[r2SCAN] Cu diffusion within the Σ5 symmetric tilt grain boundary with (310) boundary plane and [001] tilt axis in fcc Au (remark: this method missed its lab check): segregation energy from the energetically most favorable site in bulk gold (negative if exothermic) = -0.23 eV